With r2SCAN meta-GGA, we obtain for Ba$_2$Ag$_2$WTe$_5$ (P1) a net magnetization of 0.00 μ_B/atom. With r2SCAN meta-GGA, we obtain for Mn$_2$Ti$_3$N$_3$ (I4/mmm) a net magnetization of 0.00 μ_B/atom. Calculations on Gd$_2$MgO$_4$ (Pbam) with r2SCAN meta-GGA yield a net magnetization of 0.00 μ_B/atom. With r2SCAN meta-GGA, we obtain for Hf$_3$Mn$_2$RuO (F$\bar{4}$3m) a net magnetization of 0.00 μ_B/atom. Calculations on SrMnWO$_6$ (P312) with r2SCAN+U (remark: the magnetic order is undecided) yield a net magnetization of 0.33 μ_B/atom. Calculations on Cu$_3$ScO$_3$ (P2) with r2SCAN meta-GGA yield a net magnetization of 0.00 μ_B/atom. With r2SCAN+rVV10, we obtain for Ir$_2$OS$_3$ (P2/m) (remark: the magnetic order is undecided) a net magnetization of 0.03 μ_B/atom. With r2SCAN meta-GGA, we obtain for K$_3$BI$_6$ (C2/m) a net magnetization of 0.00 μ_B/atom. With r2SCAN meta-GGA, we obtain for MgZnBeO3 (C2/c) a net magnetization of 0.00 μ_B/atom. Calculations on Nb$_{10}$V$_{14}$GaSn$_7$H$_2$ (Cmmm) with r2SCAN meta-GGA yield a net magnetization of 0.00 μ_B/atom. Calculations on CuIn3As2Se2 (P-4m2) with r2SCAN meta-GGA yield a net magnetization of 0.00 μ_B/atom. Calculations on BaLa$_5$Ir$_3$ (C2/m) with r2SCAN meta-GGA (remark: the magnetic order is undecided) yield a net magnetization of 0.03 μ_B/atom. With r2SCAN meta-GGA, we obtain for pyrite-type SiN$_2$ a net magnetization of 0.00 μ_B/atom. Calculations on Mn4RuOsZn2C (Pmmm) with r2SCAN meta-GGA yield a net magnetization of 1.49 μ_B/atom. With r2SCAN+rVV10, we obtain for CsRb$_2$TlAt$_4$ (P4/mmm) a net magnetization of 0.00 μ_B/atom. Calculations on Ta$_2$NbO$_8$ (C2/m) with r2SCAN meta-GGA yield a net magnetization of 0.00 μ_B/atom.